According to r²SCAN, rhombohedral FeRhF$_6$ in #148 has a crystal density of 4.67 g/cm3 and an E$_{coh}$ per atom of 4.12 eV/atom.

According to r2SCAN+rVV10, tetragonal ThOTe in #129 has a crystal density of 9.58 g/cm3, an energy above the convex hull of competing phases of -97 meV atom⁻¹ and an E$_{coh}$ per atom of 6.86 eV/atom. When it is measured, the density is 9.72 g/cm³ (PbFCl type, X-ray density, X-ray diffraction).

At the r²SCAN level, triclinic AgAl$_3$Te$_5$ in #1 shows a crystal density of 4.84 g/cm3, an energy above the convex hull of competing phases of 5 meV atom⁻¹ and an E$_{coh}$ per atom of 3.28 eV/atom.

At the r²SCAN level, orthorhombic CsGaTeSe in #71 shows a crystal density of 4.36 g/cm3, an energy above the convex hull of competing phases of 24 meV atom⁻¹ and an E$_{coh}$ per atom of 3.09 eV/atom.

According to GGA-PBE, tetragonal CeYBi in #139 has a crystal density of 8.31 g/cm3, an energy above the convex hull of competing phases of -43 meV atom⁻¹, an E$_{coh}$ per atom of 4.36 eV/atom and a DOS(E$_F$) of 1.61 per eV per atom.

At the r²SCAN level, Tl2Au4S3 in Pmmn shows a crystal density of 9.69 g/cm3, an energy above the convex hull of competing phases of -60 meV atom⁻¹ and an E$_{coh}$ per atom of 3.28 eV/atom.

At the r²SCAN level, tetragonal MgCdSiS$_4$ in #82 shows a crystal density of 3.06 g/cm3, an energy above the convex hull of competing phases of 53 meV atom⁻¹ and an E$_{coh}$ per atom of 3.76 eV/atom.

According to r²SCAN, calcite CaCO$_3$ in #167 has a crystal density of 2.71 g/cm3, an energy above the convex hull of competing phases of -223 meV atom⁻¹ and an E$_{coh}$ per atom of 6.08 eV/atom. In the lab, it shows a density of 2.7 g/cm³ (calcite (Iceland spar), 290 K) and a cohesive energy of 2850 kJ/mol, or 5.908 eV per atom (standard enthalpy of atomisation).

At the r2SCAN+rVV10 level, anti-bixbyite Be$_3$P$_2$ shows a crystal density of 2.24 g/cm3, an energy above the convex hull of competing phases of 28 meV atom⁻¹ and an E$_{coh}$ per atom of 4.05 eV/atom. Experiment gives it a density of 2.25 g/cm³ (cubic, anti-Mn2O3 type, 298 K).

According to r2SCAN+rVV10, Ni2In-type BaH$_2$ has a crystal density of 4.62 g/cm3, an energy above the convex hull of competing phases of 12 meV atom⁻¹ and an E$_{coh}$ per atom of 2.95 eV/atom. Experiment gives BaH2 (distorted PbCl2 type, Pnma) a density of 4.15 g/cm³.

According to r²SCAN, Ni3Te2 in P21/m has a crystal density of 8.27 g/cm3, an energy above the convex hull of competing phases of 13 meV atom⁻¹, an E$_{coh}$ per atom of 3.85 eV/atom and a DOS(E$_F$) of 0.74 per eV per atom.

According to r²SCAN, YCrFeSi2 in I-4m2 has a crystal density of 5.30 g/cm3, an E$_{coh}$ per atom of 4.86 eV/atom and a DOS(E$_F$) of 0.39 per eV per atom.

According to r²SCAN, orthorhombic Sc$_2$Co$_2$Ga in #71 has a crystal density of 5.88 g/cm3, an energy above the convex hull of competing phases of 63 meV atom⁻¹, an E$_{coh}$ per atom of 4.47 eV/atom and a DOS(E$_F$) of 0.58 per eV per atom.

According to r²SCAN, CsZn4As3 in P4/mmm, #123 has a crystal density of 5.52 g/cm3, an energy above the convex hull of competing phases of -49 meV atom⁻¹ and an E$_{coh}$ per atom of 2.30 eV/atom.

At the r2SCAN+rVV10 level, double perovskite Cs$_2$NaLaCl$_6$ shows a crystal density of 3.29 g/cm3, an energy above the convex hull of competing phases of 17 meV atom⁻¹ and an E$_{coh}$ per atom of 4.01 eV/atom. Measurements on Cs2NaLaCl6 (elpasolite, Fm-3m) find a density of 3.26 g/cm³ (single crystal, Ce-doped).

At the r2SCAN+rVV10 level, CsAlTe3 in P21/c shows a crystal density of 4.59 g/cm3, an energy above the convex hull of competing phases of 8 meV atom⁻¹ and an E$_{coh}$ per atom of 3.20 eV/atom.